First-principles data

[one-shot HSE06 on r2SCAN+rVV10 orbitals and geometries] free-standing (101) slab of tetragonal (P42/nmc) HfO2 with 6 cation layers, orientation given for a 3.6 × 3.6 × 5.2 Å bulk cell, uncapped, neodymium doping in the outermost cation plane, 2 Nd in place of Hf with 1 oxygen vacancy per 45 Å² cell (remark: the same calculation in r2SCAN+rVV10 missed its lab check; the doped film is only metastable; includes the doped film's leaving its phase with the dopants in the middle): segregation energy from the film's middle (negative if favorable) = -0.306 eV per Nd
[rev-vdW-DF2//r2SCAN+rVV10] amorphous SiO2 surface bearing 4.1 OH groups per nm², reaction O-H* + HfCp(OMe)3 → O-Hf(C5H5)(OMe)2* + MeOH (HfCp(OMe)3 = (cyclopentadienyl)trimethoxohafnium), 1.45 nm² supercell (remark: not checked against measurements; one patch of a glass that a learned potential made; the slab has a lower form): reaction energy with the products still adsorbed, referenced to the separated reactants = -1.58 eV, reaction energy from the separated reactants to the separated products = -1.07 eV, byproduct desorption energy, E_des = 0.51 eV
[DD-r2SCAN] beta-silicon nitride, P-for-N substitution (P_{N}), N site type: 3 × Si at mean 1.74 Å, spin polarization 1 μB at q = +1 and 0 μB at q = 0, metastable minimum used for q = +1 (remark: one charge is never the lowest (negative U); one vibration describes it poorly; from an extrapolated curve; such barriers missed their lab check, and real ones can be far lower): classical thermal barrier for hole capture from the 1D configuration-coordinate model, starting charge state 0 = 0.03 eV
[harmonic transition-state theory on optB88-vdW//rev-vdW-DF2] RuCl2(CO)2(ads) → RuCl2(CO)(ads) + CO(ads) on O-covered Ru(0001), initial O coverage 9.8 atoms nm⁻², surface cell area 1.02 nm² (remark: the same calculation in rev-vdW-DF2 missed its lab check on clean surfaces' barriers; the layer rearranges into a higher form than its reference, and a lower one may exist; the barrier may be too high, as the path starts above the reactants' lowest state): log10 of the reverse rate coefficient in s⁻¹ per surface site at 300 °C, for unit coverages of the reacting species = 2.0
[optB88-vdW//r2SCAN+rVV10] hydroxylated wurtzite ZnO(0001), with 5.6 bridging OH per nm², reaction SiMe3(NMe2) → SiMe3* + NMe2* (SiMe3(NMe2) = (dimethylamino)trimethylsilane), 1.08 nm² cell (remark: r2SCAN+rVV10 missed its lab check on barriers; the polar slab has an unscreened field; the saddle may be that of another motion): apparent barrier (transition state vs. separated reactants) = -0.34 eV
[transition-state theory on rev-vdW-DF2//r2SCAN+rVV10] clean (110) surface of molybdenum, ethanethiol adsorbed, surface cell area 1.12 nm², p = 10 Pa (remark: this method missed its lab check on desorption): lg θeq for molecular adsorption at 250 °C, with no reactions considered = 0.0
[optB88-vdW//rev-vdW-DF2] decomposition of adsorbed Al(N(CH3)2)(CH3) to adsorbed Al(CH3) and N(CH3)2 on aluminum-terminated Al3Ti(110) (remark: the same calculation in rev-vdW-DF2 missed its lab check): reaction barrier measured from the adsorbed reactant = 0.79 eV
[hybrid DFT (HSE06)] HfZrO4 [Pc], interstitial O next to interstitial O, polar orthorhombic phase, Hf and Zr in alternate (001) planes, charge +1, spin 1/2, about C1 symmetry, nucleus: Zr with 7 O at 2.04 to 2.25 Å, 2.18 Å from the atom with the most spin (remark: this charge is never the stable one): quadrupole interaction constant eQV_zz/h for zirconium-91 = -30.7 MHz, η = 0.73, integrated spin magnetization in the atom's Voronoi volume = -0.003 electrons, integrated d spin density inside the atomic PAW sphere = -0.003 electrons
[ωB97M-V without VV10//ωB97X-D3(BJ)] gaseous AlH(NMe2), name: (dimethylamido)hydridoaluminium: permanent dipole moment (PDM) = 0.92 D
[CCSD(T)//ωB97X-D3(BJ)] gas-phase dissociative electron attachment e⁻ + Zr(OtBu) → Zr⁻ + OtBu (remark: not checked against measurements; an atom's spin-orbit lowering may be too small): thermochemical threshold at 0 K = 4.81 eV
[DFT (r2SCAN)] zinc blende indium arsenide, Be-for-In substitution (Be_{In}), q = -1: off-center displacement of Be = 0.00 Å
[binary-encounter-Bethe (BEB) theory on Hartree-Fock orbitals with an ωB97M-V threshold] gaseous CHF2CH2, name: 2,2-difluoroethyl radical: peak total electron-impact ionisation cross-section = 6.10 Å²